First-principles data

With r2SCAN+rVV10//rev-vdW-DF2, we obtain for CH/θ-CuAl2(101) (Al/Cu-terminated) (1.41 nm² cell) (remark: not checked against measurements; the surface itself rearranges; may be far too high, as forms that rebuild the surface were set aside) a mean formation energy per adsorbate (8.5 per nm², against CH4(g) and H2(g)) of 1.68 eV and a mean formation energy per adsorbate (9.2 per nm², against CH4(g) and H2(g)) of 1.68 eV.
With DFT (r2SCAN), we obtain for one additional F atom incorporated in an amorphous Ta4N matrix (mean over cells) (remark: not checked against measurements; a most stable site has a host atom moved to another place, and a lower one may have been missed; a learned potential made the glass) a zero-point correction to the solution energy at the most stable site (from F2 gas) of 0.02 eV and a zero-point correction to the activation energy of diffusion of 0.00 eV.
With ωB97M-V/C-PCM//B3LYP-D4, we obtain for the aqueous cleavage of the Si-N bond of Si(OSi(OH)3)(OH)2-NHSiH3 (a cluster model of nitride with silica on it) by F⁻ with NH4⁺ (3 further explicit waters, etchant at 1 mol/L, its parts already together, associative path) (remark: this method missed its lab check; the change with temperature is unreliable; ωB97M-V's Si-N barriers are far below those from measured etch rates) a log10 of the Eyring rate per bond in s⁻¹ (80 °C, 1 mol/L of preassociated etchant) of 6.1.
With r2SCAN with HSE06 band edges, we obtain for an Ag atom occupying a Dy lattice site in bixbyite Dy2O3 (site 8a, first shell 6 × O at 2.28 Å on average, in the dopant's best-case growth limit, with Ag at 0 eV and Dy at -7.83 eV versus their elemental reference phases) (remark: the guest's 4f shell is frozen; not checked against measurements) a formation energy with Fermi level in mid gap of 1.64 eV.
Calculations on the aqueous reduction [GeF2(OH)2(H2O)2] + 2 e⁻ → [GeOF2]²⁻ + 3 H2O with PBE0-D3(BJ)/SMD//B3LYP-D4 with 12 explicit outer waters (remark: the method's mean absolute error on like measurements is 0.19 V) yield a standard reduction potential vs SHE of -0.56 V.
With r2SCAN molecular dynamics, we obtain for one impact of a neutral 25 eV Ne atom on Cl-passivated 2×1 Si(100) surface with each dimer atom capped by a single Cl (incident along the normal, aimed at a point 0.1 Å from the highest Si atom, on a line that passes 0.75 Å from Cl 1.9 Å above the top and 0.10 Å from Si at the top, slab at 0 K, depths below the host's highest atom, negative above it) (remark: one trajectory, not a mean) a gain in potential energy (at 0.8 fs) of 0.01 eV, a gain in potential energy (at 5 fs) of 0.13 eV, a gain in potential energy (at 9.3 fs) of 1.62 eV, a gain in potential energy (at 13.9 fs) of 9.41 eV, a gain in potential energy (at 16.3 fs) of 12.24 eV and a gain in potential energy (at 20.5 fs) of 6.53 eV.
Calculations on randomly placed Si vacancies in Co2Si [Pnma] (12.0 per 100 lattice sites, or 36% of the Si sites, begun with parallel moments, atoms at rest, averaged over directions) with LDA + Kubo-Greenwood on PBEsol geometries (remark: may be somewhat high, as the method gives the perfect crystal a resistivity too; unreliable and perhaps mostly an artifact, as the method gives even the perfect crystal a sizable resistivity; the host has few or slow carriers, so it may be off severalfold; any ferromagnetism of this host is weak, and may not be real; the lattice partly rebuilt itself on relaxing; a cell changed shape, which a film might not allow; not fully relaxed) yield a residual resistivity of one spin channel alone (spin parallel to the starting moments) of 220 μΩ cm and a residual resistivity of one spin channel alone (spin antiparallel to the starting moments) of 280 μΩ cm.
With PBEsol on r2SCAN geometries, we obtain for Ti diffusion via vacancies in tetragonal iridium dioxide [P42/mnm] (on Ir's site, paired with a vacancy of Ir) (remark: the same calculation in r2SCAN missed its lab check; a lower path may be missing) an activation energy of diffusion at a fixed vacancy concentration of 4.58 eV.
Calculations on a substitutional F impurity at the O site paired with an O vacancy (F_O–V_O) in tetragonal hafnium orthosilicate [I41/amd] (charge -2, spin 1/2, about Cs symmetry, nucleus: F with 2 Hf at 2.06 to 2.23 Å, part of the defect, 4.36 Å from the atom with the most spin) with hybrid DFT (HSE06) (remark: in a test radical the isotropic part was over 25% off the all-electron value) yield an isotropic ¹⁹F hyperfine coupling a of -33.7 MHz and an axial ¹⁹F hyperfine coupling b (A∥ = a + 2b) of -3.25 MHz.
Calculations on a Ga atom (bonded to 4 O at 1.80 to 1.89 Å) in amorphous InGaZnO4 quenched at 3 K/ps (defect-free, quenched sample 6) with LAK on r2SCAN geometries (remark: such values missed their lab check; a learned potential made the glass) yield a quadrupole coupling C_Q of ⁷¹Ga of 21.6 MHz.
With PBEsol ΔSCF on r2SCAN+rVV10 geometries, we obtain for a C atom (in C6H14O2Ti; bonded to 3 H and C; 3.6 Å above the adsorbate-free surface's top heavy atom; one of 2 alike) of the adsorbed product of the step O-H* + O-Ti(OiPr)3* → (O)2Ti(OiPr)2* + iPrOH (earlier: Ti(OiPr)4 binds at O-H and loses OiPr as iPrOH) on (-111)-oriented monoclinic HfO2 after surface hydroxylation (2.3 × 10¹⁴ terminal and 2.3 × 10¹⁴ bridging OH groups/cm²) (coverage 0.76 per nm²) (remark: its lab check passed, but had no case like this; the product may have lower forms) a core-level C 1s binding energy (from the vacuum level of the adsorbate-free surface, calibrated to one measured line) of 289.99 eV.
With optB88-vdW//rev-vdW-DF2, we obtain for the reaction TiBr4* → TiBr3* + Br* on Al-terminated Al3Ti(110) precovered with 7.1 CH3 per nm² (1.4 nm² cell) (remark: the same calculation in rev-vdW-DF2 missed its lab check on clean surfaces' barriers; the layer has a lower arrangement that the search missed; the search may have missed a lower arrangement of the layer; the layer is metastable; getting through the layer probably has a higher barrier; it binds differently on the clean surface; the clean surface's value is doubtful) an energy of the transition state less that on the clean surface, both relative to the gas of 2.89 eV.
With DFT (r2SCAN), we obtain for an O vacancy paired with an O vacancy (V_O–V_O) in wurtzite beryllia (charge -2) (remark: such values missed their lab check) an initial-state O 1s binding-energy shift from the perfect crystal (one atom 5.7 Å from the defect's centre) of -2.17 eV.
Calculations on Ag at a (20-21)[1-210] STGB in hcp Ru (1.39 solute atoms per nm²) with RPBE (remark: the same calculation in r2SCAN missed its lab check) yield a segregation energy from its most stable site in bulk Ru (negative if bound) (most stable site) of -0.96 eV.
With DFT (r2SCAN), we obtain for an O atom (bonded to 4 In; 3.47 Å from the defect) at two interstitial H from a split H2 (charge 0; as one H on metal and a hydroxyl; the metals nearest to either H are In at 1.7 Å, In at 2.7 Å, In at 2.8 Å, In at 2.9 Å and In at 3.2 Å) in In2O3 in the amorphous state (remark: not checked against measurements; a learned potential made the glass; includes a lasting rearrangement of the glass; with the core hole its sign may differ) an initial-state O 1s binding-energy shift (relative to its element's mean in the defect-free film) of 0.42 eV and an initial-state O 1s binding-energy shift (relative to the same atom without the defect) of 0.09 eV.
Calculations on a substitutional Ta impurity at the Al site (Ta_Al) in alpha-aluminium oxide [R-3c] (charge +1, spin 1/2, about C1 symmetry) with r2SCAN on HSE06 geometries yield a net spin on all the Al atoms of 0.03 electrons, a net spin on all the O atoms of 0.26 electrons and a net spin on all the Ta atoms of 0.71 electrons.
Calculations on Fe diffusion via vacancies in cubic nickel disilicide [Fm-3m] (on Ni's site, paired with a vacancy of Ni) with PBEsol on r2SCAN geometries (remark: not checked against measurements; activation energies built on it missed their lab check) yield a migration barrier (in all three dimensions) of 4.48 eV and a top of the highest hop in which the guest moves (above the lowest guest-vacancy pair) of 4.48 eV.
Calculations on Ni(cyclo[C(CHCH3)CHCHCHCH])(EtCp) adsorbed on Al-terminated NiAl(100) with rev-vdW-DF2 (remark: this method missed its lab check; a bond is so stretched that an adsorbate may be little more than its pieces) yield a formation energy (against Ni(s), CH4(g) and H2(g)) of 10.19 eV.
Calculations on polar orthorhombic (Pca21) HfO2 with Sr on 6.25% of the cation sites and Ta on 12.5% of the cation sites (stress-free, one quasi-random Hf26Ta4Sr2O64 cell, uniform polarization reversal through the tetragonal structure) with DFT (PBEsol) (remark: not checked against measurements) yield a switching barrier of 56.6 meV per formula unit, an energy of the reversed state relative to the start, with the dopants left in place of -15.1 meV per formula unit and a spontaneous polarization (half the charge switched along c) of 51.2 μC/cm².
Calculations on Hf0.5Zr0.5O2:Al,F (Pbcn, Al cation fraction 6.25%, F anion fraction 3.12%) (stress-free, one quasi-random Hf15Zr15Al2O62F2 cell) with DFT (PBEsol) (remark: not checked against measurements) yield a shortest edge of the pseudocubic cell of 4.923 Å, a middle edge of the pseudocubic cell of 5.167 Å and a longest edge of the pseudocubic cell of 5.654 Å.
Calculations on the gas-phase formation of Mo(CH3)2F4 and Al(CH3)2F from Mo(CH3)F5 and Al(CH3)3 via ligand exchange with PBE0-D3(BJ)//ωB97X-D3(BJ) (ωB97X-V for some structures) (remark: not checked against measurements) yield an activation enthalpy at 298 K (from separated reactants, singlet path) of -40.5 kJ/mol.
With DD-PBE0 on HSE06 geometries, we obtain for Ir on Ga's site in wurtzite GaN [P63mc] (charge -1, spin 3/2, about C3v symmetry, nucleus: N with 3 Ga at 1.90 Å and 1 Ir at 2.11 Å, 2.11 Å from the atom with the most spin) an isotropic ¹⁴N hyperfine coupling a of 4.58 MHz, an axial ¹⁴N hyperfine coupling b (A∥ = a + 2b) of 1.09 MHz, a quadrupole coupling eQVzz/h of ¹⁴N of 0.03 MHz and a net spin on the atom (in its Voronoi cell) of 0.155 electrons.
With HSE06 (partly with r2SCAN force constants) + T-matrix and Boltzmann transport, we obtain for a vacancy on Zn's site in cubic zinc(II) selenide (charge -2, no free-carrier scattering, 1e20 defects/cm³) (remark: the same calculation in r2SCAN missed its lab check on dopants that give free carriers; the defect's scattering is probably a little low; a lower structure may have been missed; this charge state may not be the stable one) a reduction of the lattice thermal conductivity at 300 K of 40 % and an added thermal resistivity at 300 K of 39 m K/kW.
Calculations on an O atom (bonded to 1 In, 1 Ga and 1 Zn; 3.42 Å from the defect) at interstitial H (charge -1; as a hydroxyl; nearest metals Zn at 2.4 Å, Zn at 2.4 Å, Zn at 2.4 Å, Ga at 2.6 Å and In at 2.7 Å) in amorphous multicomponent oxide with In, Ga and Zn cations in a mole ratio of 5:1:6 with DFT (r2SCAN) (remark: not checked against measurements; a learned potential made the glass; it may ionize in a larger cell; metals trap two of the electrons, and in HSE06 such forms are almost never as stable as charge +1; includes a lasting rearrangement of the glass; without the cell's charged background, about 0.2 eV higher per unit of positive charge; with the core hole its sign may differ) yield an initial-state O 1s binding-energy shift (relative to its element's mean in the defect-free film) of 0.13 eV and an initial-state O 1s binding-energy shift (relative to the same atom without the defect) of -0.13 eV.